Simulation summary

Formula	Symmetry	System	Theory	Remark	Result
intermetallic Ba2MgAu6Al	-	(11-20) film, roughly 10 angstroms thick, using the ordered phase's crystallographic axes, outermost gold atoms replaced by silver	r²SCAN	-	WF 3.7 eV
LaAg5Zn7	C2	(100) surface, 9.1 Å film	LDA	-	mean density of states in a window of roughly ±0.2 eV centred on EF 0.387 states/eV per atom
(10-10)-oriented intermetallic YScIr surface	#189	18.3 Å thin film	LDA	-	WF 3.1 eV
Ba4ZnCd3O4S4	Cm	-	r²SCAN	doubtful: it includes the strain energy of another functional's geometry	energy of mixing ΔE_mix (reference states: BaCdOS and BaZnOS, both in space group P63mc) 1.105 meV/atom